crystal  space group  case  method  remark  result
Re_Mo + H adatom pair in a suspended 2H-MoS₂ monolayer  -  -  rev-vdW-DF2  not checked against measurements  binding energy Eb (energy cost of separating the pair) for neutral pair from neutral constituents 0.90 eV
amorphous mixed oxide of indium, gallium and zinc in the atomic proportions 5:1:6  -  In atom (neighbours O at 2.10, 2.11, 2.12, 2.14 and 2.18 Å; nearest metal Zn at 2.96 Å; 4.4 Å from the defect) at an O vacancy (charge +1; the missing O was bonded to 1 In and 3 Zn; nearest metals Zn at 1.8 Å, In at 2.0 Å, Zn at 2.5 Å, Zn at 2.8 Å and Zn at 3.7 Å)  HSE06 on r2SCAN geometries  a learned potential made the glass; it may ionize in a larger cell; this form is never the stable one in HSE06  site-projected s spin magnetisation (PAW sphere) 0.002 electrons; p spin population ρp inside the atom's PAW sphere 0.000 electrons; d contribution to the atomic spin moment inside the PAW sphere 0.000 electrons
w-ZnO:Be with Be at 8.33% of cation sites  -  (0001) film, εxx = εyy = -1%, single SQS cell (Zn₄₄Be₄O₄₈)  r²SCAN  not checked against measurements  electromechanical coupling coefficient k_t² 5.4 %
orthorhombic dinickel silicide  Pnma  Fᵢ, P_HF = P_H₂ = 1 bar, solid solution only, compounds not considered  r2SCAN+rVV10 on rescaled r2SCAN geometries  not checked against measurements  log10 of the equilibrium concentration of dissolved F in atoms per host atom at 100 °C -56.1; log10 of the equilibrium concentration of dissolved F in atoms per host atom at 400 °C -33.2; log10 of the equilibrium concentration of dissolved F in atoms per host atom at 800 °C -22.5